## Ba2ZnAsSb (P2_1/m)
HISS results
calculated Eg^dir: 1.137 eV

## Ga2AsSb (Cm), zinc substitutional on gallium (Zn(Ga)) (site 4 of 8), substitution level 1/24
hybrid DFT (HSE06) results
calculated electronic gap between occupied and empty levels: 0.000 eV

## enargite-type Cu3PS4, tellurium substitutional on copper (Te(Cu)) (site 1 of 2), substitution level 1/12
MACE-MPA-0 (machine-learned potential) results
substitution energy: 2.51 eV

## HfTiN(001) surface (C2/m), film thickness 4.8 Å
DFT (r2SCAN) results
remark: doubtful: the average over energy may be far from the value at the Fermi level itself, and can even change the other way
density of states N(E) averaged over approximately EF ± 0.2 eV: 0.690 states/eV per atom

## SnTe2 (P42/nmc)
rVV10 results
remark: doubtful: it relaxed to a cell whose proportions differ from the given one's by over 8%
elastic tensor component C33: 31.42 GPa
elastic tensor component C44: 6.55 GPa
isotropic Poisson ratio (VRH): 0.383

## SrCa3Pd4 (P4/mmm)
DFT (PBEsol) results
enthalpy of formation: -0.56 eV/atom

## RhNbO4(010) surface (P2/c), film thickness 5.7 Å
HISS results
remark: doubtful: it includes the strain energy of another functional's geometry
surface formation energy: 1.58 J m-2

## Cs2ThH2S4(110) surface (P-1), film thickness 6.5 Å
DFT (r2SCAN) results
ionisation energy: 4.81 eV

## Ca3N2(10-11) surface (P-3m1), film thickness 8.9 Å
DFT (PBEsol) results
E_vac − E_CBM: 1.56 eV

## K2Mg2Si2O7(10-10) surface (P-31m), film thickness 4.4 Å
sX-LDA results
ionisation energy: 5.40 eV

## MgY3Zn4 (R-3m)
DFT (r2SCAN) results
density of states N(E) averaged over approximately EF ± 0.4 eV: 0.565 states/eV per atom

## Cs2AgAuCl2Br4(100) surface (I4/mmm), film thickness 3.8 Å
DFT (r2SCAN) results
E_vac − E_CBM: 5.02 eV

## MgScGa (Pnma), (001) surface, 12.4 Å film
DFT (PBEsol) results
density of states N(E) averaged over approximately EF ± 0.2 eV: 0.806 states/eV per atom

## SrNbNO2 (I4cm)
TPSSh results
average volume per atom: 13.4 Å3/atom

## Rb3PoH (R-3m), neutral H vacancy, 35-atom cell, from the pure elements
hybrid DFT (HSE06) results
remark: doubtful: it includes the strain energy of another functional's geometry
E_form: 1.07 eV

## Zr8NO2(10-10) surface (P-3m1), film thickness 5.8 Å
r2SCAN+D3(BJ) results
surface formation energy: 1.83 J m-2

## TiRhCu4 (F-43m), neutral titanium-on-rhodium antisite (Ti(Rh)), 24-atom host supercell, chemical potentials taken from the elemental phases
PET-OMat-S (machine-learned potential) results
E_form: 0.63 eV

## RuN2(001) surface (Pnnm), film thickness 4.0 Å
WC results
density of states N(E) averaged over approximately EF ± 0.2 eV: 0.519 states/eV per atom

## Ge3O4 (Pbam)
r2SCAN+rVV10 results
average volume per atom: 12.7 Å3/atom

## Sc8RuCu2 (C2/m)
DFT (PBEsol) results
density of states N(E) averaged over approximately EF ± 0.4 eV: 0.844 states/eV per atom
Voigt–Reuss–Hill shear modulus: 34.73 GPa
isotropic Young's modulus in the Voigt–Reuss–Hill (VRH) scheme: 91.12 GPa
isotropic Poisson ratio (VRH): 0.312
longitudinal sound speed in the polycrystalline material: 5.292 km s⁻¹
polycrystalline shear wave velocity: 2.767 km s⁻¹

## Y2PdGa (Fm-3m), (110) surface, 5.0 Å film
r2SCAN+D3(BJ)-ATM results
WF: 3.26 eV

## Ba2Sr4N3H3 (C2/m)
TM results
remark: doubtful
orientationally averaged effective hole mass (harmonic average): 1.928 mₑ

## Sc6Ru5Fe (C2/m), Os substituting for Ru (site 1 of 3), 1 in 10
DFT (r2SCAN) results
density of states N(E) averaged over approximately EF ± 0.4 eV: 0.674 states/eV per atom
spin polarization ratio near the Fermi energy: -15.69 %
largest atomic spin magnetic moment: 2.802 μ_B

## Ga6As5Sb (Pmm2)
RS-DDH results
calculated widest gap in the density of states around EF: 0.655 eV
calculated electronic gap between occupied and empty levels: 0.655 eV